DFT results

Q: What does r2SCAN meta-GGA give for tetragonal ScTi2Ta [P4/mmm, No. 123]?
A: The magnitude of the Sc spin magnetic moment with spin-orbit coupling is 0.32 Bohr magnetons and the total spin magnetic moment with spin-orbit coupling is 1.04 μB per formula unit.

Q: What does HSE06 hybrid DFT give for cubic francium hydride [Pm-3m, No. 221]?
A: The calculated direct band gap is 3.26 eV, the calculated fundamental gap including spin–orbit effects is 3.22 eV and the calculated smallest same-k valence-to-conduction gap with SOC is 3.22 eV.

Q: What does r²SCAN shifted to the HSE06 gap give for orthorhombic NaGd2CuS4 [Cmcm, No. 63]?
A: The calculated excess of the optical onset over the energy gap is 0.41 eV, the direct absorption onset at α = 10 μm⁻¹ is 3.31 eV, the direct absorption coefficient at 589 nm is 0.047 per μm and the ideal solar cell efficiency for a 0.5 μm thick absorber with direct absorption only is 11.8 %.

Task: estimate the r²SCAN shifted to the HSE06 gap result for Sr2AgO2F [R-3m].
Answer: refractive index n (λ → ∞) 1.83, ion-clamped dielectric constant 3.35, RI at 589 nm 1.88, optical birefringence (λ → ∞) 0.028, optical birefringence at 589 nm 0.039 and V-number 22

Task: estimate the r2SCAN meta-GGA result for tetragonal HfCoPt2 [I4/mmm, No. 139].
Answer: Hf–Co nearest-neighbor distance 2.79 Å and shortest Pt–Pt bond length 2.79 Å

Task: estimate the r2SCAN meta-GGA result for triclinic Pd8BiSe2 [P-1, No. 2].
Answer: calculated fundamental gap including spin–orbit effects 0.00 eV

Q: What does r2SCAN meta-GGA give for orthorhombic Sc3Zn4Ga4 [Immm, No. 71]?
A: The calculated band-gap energy is 0.00 eV.

Task: estimate the r²SCAN+rVV10 result for NH4B5O6(OH)4·2H2O [Aea2].
Answer: n-type DOS effective mass 0.59 m_0, conduction band effective density of states Nc at 300 K 1.1e+19 cm^-3, energy separation to the next conduction band 0.85 eV, mh 19 m_0, valence-band density-of-states effective mass 12 m_0 and 300 K effective density of valence-band states NV 1e+21 cm^-3

Task: estimate the r2SCAN meta-GGA result for tetragonal Zr5Mn4Pt [P4/mmm, No. 123].
Answer: average Bader volume of Zr 16.6 Å³, average Bader volume of Mn 20.2 Å³ and average Bader volume of Pt 24.2 Å³

Q: What does r2SCAN meta-GGA give for orthorhombic Y4Ge7 [C222_1, No. 20]?
A: The shear modulus G is 44.8 GPa, the Young's modulus is 113 GPa, the ν is 0.26, the crystallographic density Dx is 6.11 g/cm³, the bulk modulus is 78.6 GPa and the universal anisotropy index A^U is 0.05.

Task: estimate the r²SCAN + spin-orbit coupling result for orthorhombic K2MgO2 [Ibam, No. 72].
Answer: SOC-corrected r2SCAN band gap 3.40 eV

Q: What does r2SCAN meta-GGA give for rhombohedral Fe2ZnC [R3m, No. 160]?
A: The average Bader volume of Fe is 10.0 Å³, the average Bader volume of Zn is 13.8 Å³ and the average Bader volume of C is 8.2 Å³.

Q: What does r2SCAN meta-GGA give for Ni3Al2Si [Cmmm]?
A: The Ni 3d contribution to N(EF) in states per eV per Ni atom is 0.42, the Al 3p contribution to N(EF) in states per eV per Al atom is 0.18 and the Si 3p contribution to N(EF) in states per eV per Si atom is 0.29.

Task: estimate the r2SCAN meta-GGA result for Ta4InC2As [P-6m2].
Answer: bulk resistivity times mean free path along the axis where the product is largest 32.1 ×10⁻¹⁶ Ω m²

Task: estimate the r²SCAN+rVV10 result for tetragonal V2Te [P4/nmm, No. 129].
Answer: logarithmic volume derivative of the magnetic moment 4.07 and bulk modulus 54.6 GPa

Task: estimate the r2SCAN meta-GGA result for AgNbO3 [R3c].
Answer: formation energy relative to the convex hull 15 meV/atom, cohesive energy (E_coh) 5.64 eV/atom and crystallographic density Dx 6.73 g/cm³
In the lab, AgNbO3 (perovskite type) shows a density of 6.782 g/cm³ (X-ray cell volume).